monoclinic FePdSb4 (001) (P21/c, #14) (slab thickness = 6.4 Å) was studied in PET-OMat-S (machine-learned potential), where its surface energy per unit area equals 0.38 J/m2.
Within PET-OMat-S (machine-learned potential), tetragonal Sc2FePt (110) (P4/mmm, #123) (slab thickness = 11.2 Å) is found to have a surface energy per unit area of 1.42 J/m2.